Compound, System, Method, Result
the reactant complex of the gas-phase ligand exchange RuCl2(CO)3 + AlH3 → RuHCl(CO)3 + AlH2Cl, singlet, ωB97X-D3(BJ), Ru-Cl distance (bond that the reaction breaks) 2.37 Å; Ru-Cl Mayer bond order (bond that the reaction breaks) 0.71; Al-H distance (bond that the reaction breaks) 1.61 Å; Al-H Mayer bond order (bond that the reaction breaks) 0.90; Ru-H distance (bond that the reaction forms) 3.41 Å; Ru-H Mayer bond order (bond that the reaction forms) 0.00
the gas-phase ligand exchange Ru(C2H5)Cp(CO)2 + AlCl3 → Ru(C2H5)Cl(CO)2 + AlCpCl2, -, ωB97X-D3(BJ), Ru-Cl distance (new bond in the first product) 2.32 Å; Ru-Cl Mayer bond order (new bond in the first product) 0.84; Hirshfeld charge on the Ru in the first product 0.35 e; Al-C distance (new bond in the second product) 2.19 Å; Al-C Mayer bond order (new bond in the second product) 2.18; Hirshfeld charge on the Al in the second product 0.46 e